compound & space group & case & functional & result \\
\hline
PReRuV & I-4, tetragonal & - & DFT-r2SCAN & volume 13 Å³ per atom \\
H3NiO3 & R3, rhombohedral & double counting: following, kelvin: 600 & PBEsol+DMFT at 600 K & magnetic ions' share of the states at the poorer edge of the gap by DMFT, taken as 0 if there is no gap or a wide band sets it 3 % \\
Cu5I13Ti2 & P1, triclinic & - & r²SCAN+rVV10 & theoretical band gap 0.3 eV \\
Rb3Cu2Ti2Cl13 & Pmm2 & - & r²SCAN+rVV10 & net magnetic moment 0.0 μB per atom \\
AgF6Li2 & C2/m, monoclinic & - & DFT-HSE06 & net magnetic moment 0.0 μB per atom \\
FFe3O4 & P-1, triclinic & - & r²SCAN+U & density 4.57 g/cm³; energy above competing phases 65 meV/atom \\
AuKO & I4/mmm, tetragonal & - & DFT-r2SCAN & formation energy -1.0 eV per atom \\
Br2Cl2TiV & P2/m, monoclinic & - & r²SCAN+U+rVV10 & volume 25 Å³ per atom \\
LiOH·2H2O & P1, triclinic & - & DFT-r2SCAN & net magnetic moment 0.0 μB per atom \\
N2PdSr2 & Cmc21, orthorhombic & - & HSEsol & theoretical band gap 1.7 eV \\
AuF4Rb2 & I4/mmm, tetragonal & - & DFT-r2SCAN & volume 20 Å³ per atom \\
LuMnO6V2 & Pmc21, orthorhombic & - & DFT-r2SCAN & density 6.85 g/cm³; energy above competing phases 24 meV/atom; cohesive energy 6.22 eV/atom; states at Fermi level 0.14 per eV per atom \\